YNi2Zn (space group Pmma), +2.4% shear strain between [100] and [001] by OFR2 => density of states within about 0.2 eV of the Fermi energy 0.703 states/eV per atom
Sr4TiGeO8 (space group Cmmm) by DFT (r2SCAN) => volumetric mass density 5.338 g/cm³, average nearest-neighbor distance 2.090 Å, a-axis length 5.451 Å, lattice parameter b 12.54 Å, unit-cell edge length c 5.449 Å, ⟨d⟩ from the Ti site to its 6 NNs 1.963 Å
SiSSe (space group P2_1/c), uniaxially strained by +1% along [001] by HSE06+D3 => a-axis length 6.829 Å, lattice parameter b 7.772 Å, unit-cell edge length c 6.244 Å, volumetric mass density 2.930 g/cm³, average nearest-neighbor distance 2.175 Å, minimum first-shell coordination distance d_min of S 2.130 Å [experimental value: unstrained SiSSe (phase not stated): density = 2.67 g/cm³ (orthorhombic, shock-synthesised, X-ray density)]
CH3N3O2Se (space group P-1), at 4 GPa by GAM => computed direct gap E_g,dir 3.569 eV